Q: What does PET-OMat-S (machine-learned potential) give for tetragonal intermetallic IrCuZnGa (I-4m2)?
A: The frequency of the lowest Γ-point optical mode (negative values denote imaginary frequencies) is 74.40 1/cm.

Task: estimate the rVV10 result for monoclinic TaTi2S2Se4 (Cm) (remark: without LO-TO splitting).
Answer: ω_max(Γ) 334 1/cm

Task: estimate the DFT (PBEsol) result for tetragonal intermetallic Zn2InSn2 (I4/mmm) (remark: without LO-TO splitting).
Answer: ω_max(Γ) 171 1/cm

Q: What does MACE-MPA-0 (machine-learned potential) give for tetragonal Ag2CuNTe4 (P-42c)?
A: The highest zone-center phonon frequency of the computed cell is 385.3 1/cm and the energy relative to the I-4 ordering is -1.455 meV atom⁻¹.

Q: What does WC give for orthorhombic Y2Ga4AlInN8 (Amm2)?
A: The calculated minimum vertical band gap is 1.590 eV.

Q: What does r2SCAN meta-GGA give for tetragonal silver fluoride (Ag2F3) (P4/mmm)?
A: The DOS within ~0.2 eV of E_F is 0.405 states/eV per atom and the ΔE (vs. R-3c phase) is 73.30 meV atom⁻¹.

Task: estimate the r2SCAN meta-GGA result for monoclinic intermetallic La2Zn3In5 (C2).
Answer: DOS within ~0.2 eV of E_F 0.242 states/eV per atom

Q: What does rVV10 give for cubic iron niobium fluoride (FeNbF6) (Fm-3m) (pressurized to 1.5 GPa)?
A: The net spin moment is 0.38 μ_B/atom.